Simulation summary

MnCoP4 (P2/m) (on the lattice of MnRuP4) was studied in TM, where its magnetization M equals 0.16 μB per atom.
Within GGA-PBEsol, Au<sub>2</sub>HgSiS<sub>2</sub>Se<sub>2</sub> (Fmm2) is found to have an E<sub>form</sub> of -0.16 eV/atom.
MgScAu2 (Fm-3m) was studied in SevenNet-l3i5 (machine-learned potential), where its volume per atom equals 18.9 Å³ per atom.
YCr2Ga2C (P4/mmm) was studied in LDA, where its magnetization M equals 0.00 μB per atom.